| formula | system | theory | remark | relaxation energy (charge +2, from the geometry of charge +1) [eV] | Huang Rhys factor (charge +2, from the geometry of charge +1) | effective phonon energy (charge +2, along the +2/+1 configuration coordinate) [meV] | relaxation energy (charge +1, from the geometry of charge +2) [eV] | Huang Rhys factor (charge +1, from the geometry of charge +2) | effective phonon energy (charge +1, along the +2/+1 configuration coordinate) [meV] |
|---|---|---|---|---|---|---|---|---|---|
| ferroelectric orthorhombic hafnium dioxide | missing oxygen atom, oxygen site having 4 hafnium neighbours, mean distance 2.18 Å, excess of spin-up over spin-down worth 0 μB at charge +2 and 1 μB at charge +1, charge +1 relaxed to a metastable form | DD-r2SCAN | such values missed their lab check | 1.44 | 65 | 19 | 1.53 | 62 | 21 |